Computed values

Si0.5Ge0.5(100)-(2×1), with one H on each dimer atom, reaction Mo(CO)6 → Mo(CO)5* + CO, 1.22 nm² cell, gas at 10 Pa by transition-state theory on r2SCAN+rVV10 (remark: not checked against measurements; one random arrangement of the alloy) => Arrhenius activation energy of the gaseous product's desorption step, 250 °C 0.11 eV, log10 of the attempt frequency for desorption of the volatile product in s⁻¹ at 250 °C 13.8, log10[k_des(product) (s⁻¹)] at 250 °C 12.7
a-Al2O3 slab with 7.2 surface OH per nm², reaction OH* + BuCCH → C6H9* + H2O (BuCCH = 1-hexyne), 1.11 nm² cell, gas at 10 Pa by transition-state theory on optB88-vdW//r2SCAN+rVV10 (remark: not checked against measurements; one patch of a glass that a learned potential made; the slab has a lower form) => Arrhenius activation energy of the gaseous product's desorption step, 250 °C 0.97 eV, log10[k_des(product) (s⁻¹)] at 250 °C 7.4
a-TiO2 slab with 4.1 surface OH per nm², reaction O-H* + MoOF4 → O-MoOF3* + HF, 1.46 nm² cell, gas at 10 Pa by transition-state theory on r2SCAN+rVV10 (remark: not checked against measurements; one patch of a glass that a learned potential made) => Arrhenius activation energy of the gaseous product's desorption step, 250 °C 0.52 eV, log10 of the attempt frequency for desorption of the volatile product in s⁻¹ at 250 °C 16.0, log10[k_des(product) (s⁻¹)] at 250 °C 11.1
methylated amorphous SiO2 (a model of SiOCH), with 2.8 Si-CH3 and 1.4 OH per nm², reaction O-H* + AlCl3 → O-AlCl2* + HCl, 1.45 nm² cell, gas at 10 Pa by transition-state theory on ωB97M-V//r2SCAN+rVV10 (remark: not checked against measurements; one patch of a glass that a learned potential made; the slab may have a lower form) => Arrhenius activation energy of the gaseous product's desorption step, 250 °C 0.37 eV, log10[k_des(product) (s⁻¹)] at 250 °C 12.0
clean Cu(111) surface, reaction CHO2* → H* + CO2 at a full inhibitor layer of HCOOH (bound by HCOOH → CHO2* + ½ H2; 6.7 per nm²), 1.48 nm² cell by transition-state theory on rev-vdW-DF2//r2SCAN+rVV10 (remark: r2SCAN+rVV10 missed its lab check on layers' densities and losses; other bonds change too) => Arrhenius activation energy of the gaseous product's desorption step, 250 °C 0.27 eV, log10[k_des(product) (s⁻¹)] at 250 °C 12.3
clean Mo(110) surface, reaction C6H9* + H2 → hexyne + H* at a full inhibitor layer of 3-hexyne (bound by hexyne → C6H9* + ½ H2; 3.3 per nm²), 1.54 nm² cell, gas at 10 Pa by transition-state theory on rev-vdW-DF2//r2SCAN+rVV10 (remark: r2SCAN+rVV10 missed its lab check on layers' densities and losses; the reference surface relaxed to a lower form) => Arrhenius activation energy of the gaseous product's desorption step, 250 °C 2.65 eV, log10[k_des(product) (s⁻¹)] at 250 °C -5.1
a-HfO2 slab with 6.7 surface OH per nm², reaction OH* + AcOH → OAc* + H2O (AcOH = acetic acid), 1.19 nm² cell, gas at 10 Pa by transition-state theory on rev-vdW-DF2//r2SCAN+rVV10 (remark: not checked against measurements; one patch of a glass that a learned potential made; with estimated vibrations) => Arrhenius activation energy of the gaseous product's desorption step, 250 °C 0.32 eV, log10[k_des(product) (s⁻¹)] at 250 °C 12.8
NH2/NH3-terminated AlN(0001), with NH2 on 3/4 and NH3 on 1/4 of the topmost Al atoms, reaction Ru(tmm)(CO)3 → Ru(tmm)(CO)2* + CO (Ru(tmm)(CO)3 = tricarbonyl(trimethylenemethane)ruthenium), 1.00 nm² cell, gas at 10 Pa by transition-state theory on optB88-vdW//r2SCAN+rVV10 (remark: not checked against measurements; the polar slab has an unscreened field) => Arrhenius activation energy of the gaseous product's desorption step, 250 °C 0.14 eV, log10[k_des(product) (s⁻¹)] at 250 °C 12.2
NH2/NH-terminated amorphous Si3N4 (4.3 NH2/nm², 4.3 NH/nm²), reaction NH2* + PhCOOH → C7H5O2* + NH3 (PhCOOH = benzoic acid), 1.16 nm² cell, gas at 10 Pa by transition-state theory on HSE06-D3(BJ)//r2SCAN+rVV10 (remark: not checked against measurements; its edge-sharing tetrahedra may be unusually reactive; one patch of a glass that a learned potential made; the slab has a lower form) => Arrhenius activation energy of the gaseous product's desorption step, 250 °C 0.21 eV, log10[k_des(product) (s⁻¹)] at 250 °C 12.9
bare Ru(0001), reaction C6H9* + H2O → hexyne + OH* at a full inhibitor layer of 3-hexyne (bound by hexyne → C6H9* + ½ H2; 3.2 per nm²), 1.57 nm² cell, gas at 10 Pa by transition-state theory on optB88-vdW//r2SCAN+rVV10 (remark: r2SCAN+rVV10 missed its lab check on layers' densities and losses) => Arrhenius activation energy of the gaseous product's desorption step, 250 °C 2.29 eV, log10[k_des(product) (s⁻¹)] at 250 °C -2.1
Si(100)-2×1:H, with a single H on every dimer atom, reaction Si-H* + HfCp2Me2 → Si-Hf(C5H5)2Me* + CH4 (HfCp2Me2 = bis(cyclopentadienyl)dimethylhafnium), 1.18 nm² cell, gas at 10 Pa by transition-state theory on r2SCAN+rVV10 (remark: not checked against measurements) => Arrhenius activation energy of the gaseous product's desorption step, 250 °C 0.07 eV, log10 of the attempt frequency for desorption of the volatile product in s⁻¹ at 250 °C 12.6, log10[k_des(product) (s⁻¹)] at 250 °C 11.9
a-WO3 surface (4.1 OH nm⁻²) representing the native oxide of tungsten, reaction O-H* + Ru(EtCp)2 → O-Ru(EtCp)* + EtCpH (Ru(EtCp)2 = bis(ethylcyclopentadienyl)ruthenium) at a full inhibitor layer of acetic acid (bound by AcOH + OH* → C2H3O2* + H2O; 3.4 per nm²), less one molecule per cell,, 1.46 nm² cell, gas at 10 Pa by transition-state theory on optB88-vdW//r2SCAN+rVV10 (remark: not checked against measurements; one patch of a glass that a learned potential made; the separated products may be too high; with estimated vibrations) => Arrhenius activation energy of the gaseous product's desorption step, 250 °C 0.87 eV, log10[k_des(product) (s⁻¹)] at 250 °C 11.2
hydroxylated m-ZrO2(-111) with 4.5 × 10¹⁴ bridging OH/cm², reaction C2H3O2* + H2 → AcOH + H* at a full inhibitor layer of acetic acid (bound by AcOH + OH* → C2H3O2* + H2O; 4.5 per nm²), 1.33 nm² cell, gas at 10 Pa by transition-state theory on r2SCAN+rVV10 (remark: this method missed its lab check on layers' densities and losses; with estimated vibrations) => Arrhenius activation energy of the gaseous product's desorption step, 250 °C 1.36 eV, log10 of the attempt frequency for desorption of the volatile product in s⁻¹ at 250 °C 17.7, log10[k_des(product) (s⁻¹)] at 250 °C 4.6